Calculations on an adsorbed Si atom on Si-terminated PdSi(001) (MnP structure) (ideal cut, lowest-energy termination) with r2SCAN (remark: not checked against measurements; its lowest form is Si vacancy plus 2 × Si adatom; a lower path may exist; a lower form of the defect may exist; may depend on the cell's size; this ideal face wouldn't be stable in equilibrium; an unusually large prefactor, for which the harmonic approximation is untested) yield a Vineyard attempt frequency along [010] of 2000 THz. Calculations on the Mo vacancy at the Si-terminated MoSi2(112) surface (C11b structure) (top atoms shifted to the lowest form found in the cut's own cell) with r2SCAN (remark: not checked against measurements; its lowest form is Si vacancy plus Mo vacancy plus Si adatom; a lower path may exist; a lower form of the defect may exist; may depend on the cell's size; may not be converged with the cell's size; uses lower magnetic states in which it wasn't relaxed; this form of the face wouldn't be stable in equilibrium; an unusually large prefactor, for which the harmonic approximation is untested) yield a Vineyard attempt frequency along [11-1] of 3300 THz. With r2SCAN, we obtain for the Si adatom on the Si termination of C11b-WSi2(101) (ideal cut, lowest-energy termination) (remark: not checked against measurements; this ideal face wouldn't be stable in equilibrium) a hTST prefactor for jumps across [010] of 3.0 THz and a modulus of the imaginary normal-mode frequency at the saddle-point configuration, across [010] of 2.6 THz. With r2SCAN, we obtain for V_Si on the Si-terminated (101) surface of ThSi2-type LaSi2 (top atoms shifted to the lowest form found in the cut's own cell) (remark: not checked against measurements; a lower path may exist; this form of the face wouldn't be stable in equilibrium) a hTST prefactor for jumps across [010] of 3.9 THz and a modulus of the imaginary normal-mode frequency at the saddle-point configuration, across [010] of 2.4 THz.